1. β-TeI (C2/m), sheet, 1 layer: LDA cleavage energy Ecl 0.3 J/m^2